Calculated properties

formula & space group & case & method & remark & result \\
\hline
InGaAlN3 & P3m1 & at 10 GPa & DFT (r2SCAN) & - & average volume per atom 12 Å³/atom \\
LaYSe$_{3}$ & Pnma, #62 & - & DFT (r2SCAN) & - & lowest q = 0 optical phonon frequency ν$_{opt}$ (minus sign if imaginary) 23.14 cm⁻¹; ε$_{∞}$ (isotropic average) 7.041; orientationally averaged refractive index in the long-wavelength limit 2.654 \\
Ga5AlSb6 & C222 & - & DFT (r2SCAN) & - & calculated minimum direct band gap 0.625 eV \\
Zr2AlSiGe & Imm2 & - & DFT-PBEsol & - & compression modulus 134 GPa \\
ottemannite Sn2S3 & Pnma & -1.5% biaxial strain in the (001) plane & r2SCAN+rVV10 & without LO-TO splitting & maximum zone-center phonon frequency (no LO-TO splitting) 326 cm⁻¹ \\
CeZrPd2Sb2 & C2/m & +3% uniaxial strain along [11-20] & PBEsol+SOC & - & net magnetic moment μ 0.0 Bohr magnetons per atom \\
GaAl$_{3}$P$_{2}$Sb$_{2}$ & R3m, #160 & - & hybrid DFT (HSE06) & - & calculated E$_{g}$ 0.5 eV \\
ZnCd$_{4}$SSe$_{4}$ & Imm2, #44 & - & hybrid DFT (HSE06) & - & calculated E$_{g}$ 1.6 eV \\